With PET-MAD, anharmonic (SCPH), on a structure that the potential relaxed and DFT didn't, we obtain for Sc3SnO in P4/mbm (temperature: 300) a minimum static SCPH frequency in the supercell at 300 K with a machine-learning interatomic potential of 59 1/cm, a static-limit frequency of the lowest-lying mode that doubles the unit cell, from SCPH at 300 K with a machine-learned force field of 84 1/cm, a SCPH anharmonicity parameter σ at T = 300 K with quantum nuclear motion, using a machine-learning interatomic potential of 0.19, a vibrational free energy at 300 K from SCPH with a machine-learned potential of -1.0 meV/atom, a dynamical stabilization temperature (SCPH, machine-learned potential) of 0.0 K and a lattice anharmonicity σ at 300 K (SCPH with a machine-learned force field, zero-point effects omitted) of 0.18.
Calculations on Ta2O2(Se2O5)(SeO3)2 in Pc (temperature: 300) with PET-MAD, anharmonic (SCPH), on a structure that the potential relaxed and DFT didn't yield a minimum static SCPH frequency in the supercell at 300 K with a machine-learning interatomic potential of 6 1/cm, a static-limit frequency of the lowest-lying mode that doubles the unit cell, from SCPH at 300 K with a machine-learned force field of 6 1/cm, a lowest static optical phonon frequency at Γ, if that mode is polar (SCPH, ML potential, 300 K) of 30 1/cm, a SCPH anharmonicity parameter σ at T = 300 K with quantum nuclear motion, using a machine-learning interatomic potential of 0.28, a vibrational free energy at 300 K from SCPH with a machine-learned potential of 32.8 meV/atom and a dynamical stabilization temperature (SCPH, machine-learned potential) of 290 K.